NaInSnF₆ (sodium indium tin fluoride) (P312) | r2SCAN | hole effective mass mh* harmonically averaged over directions 1.551 m_0
La₂EuO₄I (P4/mmm) | r2SCAN (remark: doubtful) | hole effective mass mh* harmonically averaged over directions 2.356 m_0
Zn6Se5O (P31m) | PBEsol | hole effective mass mh* harmonically averaged over directions 0.234 m_0 | Hill-averaged shear modulus GH 29.59 GPa | VRH-averaged elastic modulus E 78.21 GPa | highest zone-center phonon frequency of the computed cell 432.4 cm^-1 | mixing enthalpy with respect to P63mc ZnO and P63mc ZnSe 47.26 meV atom⁻¹ | ν (Hill average) 0.322
ScBiSbInO₆ (R3) | HLE17 | hole effective mass mh* harmonically averaged over directions 3.330 m_0
K₂SnH₆ (potassium tin hydride) (Fm3̄m) | LDA | hole effective mass mh* harmonically averaged over directions 0.607 m_0 | Hill-averaged shear modulus GH 10.32 GPa | VRH-averaged elastic modulus E 26.51 GPa | elastic stiffness constant C11 31.30 GPa | elastic stiffness constant C12 15.09 GPa
CdPb₄S₃Se₂ (I4mm) | optB88-vdW (remark: doubtful: the gap is so narrow that the bands may be inverted) | hole effective mass mh* harmonically averaged over directions 0.261 m_0
Zn2Ge2P3Sb (C2) | r2SCAN | hole effective mass mh* harmonically averaged over directions 0.184 m_0
MgLiCuSnSe4 (I-4) | HSE06 | hole effective mass mh* harmonically averaged over directions 0.458 m_0 | mixing enthalpy with respect to I4̄ MgCu₂SnSe₄ and I4̄ MgLi₂SnSe₄ 5.818 meV atom⁻¹
RbLuTe₂ (rubidium lutetium telluride) (R3̄m) | AM05 | hole effective mass mh* harmonically averaged over directions 0.289 m_0
SrThI₆ (strontium thorium iodide) (R3̄) | PBEsol (remark: doubtful) | hole effective mass mh* harmonically averaged over directions 1.188 m_0
GeBiSe₃ (P3̄1m) | r2SCAN+D3(BJ) | hole effective mass mh* harmonically averaged over directions 0.416 m_0 | highest zone-center phonon frequency of the computed cell 323.8 cm^-1
AlScO3 (P21/m) | r2SCAN+rVV10 (remark: doubtful) | hole effective mass mh* harmonically averaged over directions 1.780 m_0
AlRhF₆ (aluminum rhodium fluoride) (R3̄) | PBEsol (remark: doubtful) | hole effective mass mh* harmonically averaged over directions 6.273 m_0
Hf₂ZrSSe₅ (P3m1) | TM | hole effective mass mh* harmonically averaged over directions 0.278 m_0
Sr₃PbO₄ (strontium lead oxide) (Amm2) | HSE06 | hole effective mass mh* harmonically averaged over directions 0.289 m_0
Au₃VTe₄ (gold vanadium telluride) (P4̄3m) | LDA | hole effective mass mh* harmonically averaged over directions 0.257 m_0 | Hill-averaged shear modulus GH 15.42 GPa | VRH-averaged elastic modulus E 39.77 GPa | elastic stiffness constant C11 53.39 GPa | elastic stiffness constant C12 20.60 GPa
RbIrSe2 (R-3m) | PBEsol | hole effective mass mh* harmonically averaged over directions 0.732 m_0 | Hill-averaged shear modulus GH 34.81 GPa | VRH-averaged elastic modulus E 88.09 GPa | elastic stiffness constant C11 146.5 GPa | elastic stiffness constant C12 43.46 GPa
YInNa₂IBr₅ (P1) | r2SCAN (remark: doubtful) | hole effective mass mh* harmonically averaged over directions 1.988 m_0
BiZnAsSe (R3m) | optB88-vdW (remark: doubtful: the gap is so narrow that the bands may be inverted) | hole effective mass mh* harmonically averaged over directions 0.277 m_0
CdAuNaSiS₂Se₂ (P1) | TASK | hole effective mass mh* harmonically averaged over directions 2.042 m_0
InRb₂CsBrCl₃ (Pm) | HSE06 (remark: doubtful) | hole effective mass mh* harmonically averaged over directions 2.477 m_0
TlVF₆ (thallium vanadium fluoride) (R3̄m) | LDA | hole effective mass mh* harmonically averaged over directions 0.788 m_0 | Hill-averaged shear modulus GH 11.88 GPa | VRH-averaged elastic modulus E 32.23 GPa | elastic stiffness constant C11 73.69 GPa | elastic stiffness constant C12 31.09 GPa
NaRaSF (P4/nmm) | PBEsol | hole effective mass mh* harmonically averaged over directions 1.005 m_0 | Hill-averaged shear modulus GH 21.16 GPa | VRH-averaged elastic modulus E 54.12 GPa | elastic stiffness constant C11 79.48 GPa | elastic stiffness constant C12 18.27 GPa
LiHTe (Ama2) | LDA | hole effective mass mh* harmonically averaged over directions 0.525 m_0